## β-phase Si<sub>3</sub>N<sub>4</sub> (0001) surface functionalized with NH<sub>2</sub> at 6.0 groups/nm² and NH at 6.0 groups/nm², etch step (*N)2(*NH)Si(CH3) + HCl(g) → (*N)2(*NH)SiCl + CH4(g) (HCl replacing CH3), 1.50 nm² surface cell
HSE06-D3(BJ)//r²SCAN+rVV10 results
remark: not checked against measurements; a proton is already shared or passed in the adsorbed state
E<sub>ads</sub> of the reactant (negative if bound): -1.05 eV

## (101) surface of α-cristobalite SiO<sub>2</sub> with 4.9 Q³ silanols per nm², reaction Zn-O-H* + Sn(NMe2)4 → Zn-O-Sn(NMe2)3* + HNMe2 (next cycle's ligand exchange; following O-H* + ZnMe2 → O-ZnMe* + CH4 and then O-ZnMe* + H2O → O-Zn(OH)* + CH4; the grafted Zn is bonded to one O and one OH of the surface), 1.63 nm² supercell
rev-vdW-DF2//r²SCAN+rVV10 results
remark: not checked against measurements
E<sub>ads</sub> before reaction (negative = bound): -1.72 eV
E(separated products) − E(separated reactants): -1.04 eV
ΔE<sub>rxn</sub> (separated reactants → separated products, best site found): -1.10 eV
ΔE<sub>rxn</sub> from separated reactants to products still adsorbed on the surface: -1.81 eV
volatile by-product desorption energy: 0.77 eV

## ordered Mg<sub>0.125</sub>Zn<sub>0.875</sub>Se in F-43m, hydrogen replacing selenium (H<sub>Se</sub>), ordered-alloy host, Wyckoff position 16e, coordinated by 3 Zn and 1 Mg (mean bond length 2.47 Å)
HSE06 results
nearest-neighbour H–Zn distance, charge state +1: 1.73 Å
H displacement from the ideal lattice site, charge state +1: 0.72 Å
nearest-neighbour H–Zn distance, charge state -1: 1.62 Å
H displacement from the ideal lattice site, charge state -1: 1.30 Å

## RhAl in Pm-3m, Ta migration by the vacancy mechanism, on Rh's site, paired with a vacancy of Rh
optB86b-vdW on r²SCAN geometries results
remark: not checked against measurements; an upper bound; activation energies built on it missed their lab check
migration energy for three-dimensional diffusion: 3.40 eV
highest transition-state energy among the impurity hops, referenced to the ground-state impurity–vacancy complex: 2.88 eV

## clean Ta(110) single-crystal surface, ordered monolayer of the alkyne C10H18 (R-C≡CH → RCC* + ½ H2, R = octyl), packing density 5.21 molecules/nm², 2 per supercell
BEEF-vdW on rev-vdW-DF2 geometries results
remark: not checked against measurements
monolayer formation energy per molecule from the uncoated substrate and the vapor (negative values favorable): -3.91 eV
substrate workfunction (WF) before SAM deposition: 5.01 eV

## tetragonal (P42/nmc) HfO<sub>2</sub>:Gd with Gd at a cation-site fraction of 12.5% and compensating V_O at an O-site fraction of 3.12%, polar-phase (111) in-plane lattice, ε<sub>∥</sub> = 0%, this phase in its lowest-energy epitaxial orientation, single quasirandom Hf<sub>28</sub>Gd<sub>4</sub>O<sub>62</sub> supercell
r2SCAN results
remark: not checked against measurements; the tetragonal cell is distorted, and is tetragonal only on average
direction-averaged optical permittivity: 4.64

## monoclinic ZrO<sub>2</sub>, space group P21/c, doped with scandium (12.5% of cation sites) and containing 3.12% compensating oxygen vacancies, polar-phase (111) in-plane lattice, ε<sub>∥</sub> = +2%, this phase in its lowest-energy epitaxial orientation, single quasirandom Zr<sub>28</sub>Sc<sub>4</sub>O<sub>62</sub> supercell
r2SCAN results
remark: not checked against measurements
one third of the trace of the static dielectric tensor at fixed strain: 20.9
static ε<sub>zz</sub> at fixed strain, z along the film normal, the long axis at about 55° and the twofold axis at about 55° to z, and z within the obtuse angle: 22.1
direction-averaged optical permittivity: 4.88
smallest principal static relative permittivity, strain-clamped: 18.0
intermediate principal component of the static permittivity tensor (clamped): 22.3
highest principal static relative permittivity at constant strain: 22.5

## unsaturated bond on a Ga atom bonded to three N atoms, close to the interface of SiO<sub>2</sub> on the polar faces of Al<sub>0.25</sub>Ga<sub>0.75</sub>N, 0.6 Å into the Al0.25Ga0.75N from interface 1, the metal face, (0001), of Al0.25Ga0.75N against SiO2, total charge 0, reaction: among the atoms of Ga-H + HCl, a step that breaks Ga-O, Ga-H and Cl-H and forms Al-Cl and H-H
r²SCAN+rVV10 results
remark: one path at one site in one model; an end point may not be fully relaxed; may include a change elsewhere in the stack; the path dips below its end; not checked against measurements
total-energy change from initial to final state: -1.21 eV

## ordered AlSb<sub>0.75</sub>As<sub>0.25</sub> in P-43m, nitrogen interstitial (N<sub>i</sub>), ordered alloy
DD-RSH-CAM results
nearest-neighbour N–Al distance, charge state +1: 1.84 Å
nearest-neighbour N–Al distance, charge state 0: 1.82 Å
nearest-neighbour N–Al distance, charge state -1: 1.79 Å
nearest-neighbour N–Al distance, charge state -3: 1.90 Å

## the reaction MoOF4* → MoOF3* + F* on Mo(110) precovered with 10.7 CO per nm², 1.12 nm² cell
harmonic transition-state theory on RPBE//rev-vdW-DF2 results
remark: any barrier to entering the layer is left out; may be too fast, as any rise to the separated fragments isn't counted
log10(s<sub>r</sub>) at 300 °C, with s<sub>r</sub> the reactive sticking coefficient without blocking by the layer: -18.2

## α-alumina in R-3c, lanthanum–carbon defect pair (La<sub>Al</sub>–C<sub>O</sub>), charge +1, spin 1/2, about C1 symmetry, nucleus: Al with 4 O at 1.75 to 2.14 Å and 1 C at 1.94 Å, 1.94 Å from the atom with the most spin
r²SCAN on HSE06 geometries results
remark: this charge is never the stable one; the sign means little, as η is near 1
quadrupole coupling constant C<sub>Q</sub>(²⁷Al): -9.56 MHz

## reaction Hf(MeCp)(CH3)* → Hf(CH3)* + (MeCp)* on Si-terminated HfSi(210) (axes b < c < a)
harmonic transition-state theory on optB88-vdW//rev-vdW-DF2 results
remark: the same calculation in rev-vdW-DF2 missed its lab check on barriers
log10(k<sub>1</sub>/s⁻¹), forward step, T = 200 °C: -9.4
log10(k<sub>1</sub>/s⁻¹), forward step, T = 300 °C: -5.5
log10(k<sub>1</sub>/s⁻¹), forward step, T = 400 °C: -2.8
common logarithm of the rate constant of the back reaction in s⁻¹ per site, at 300 °C and unit coverages: 6.7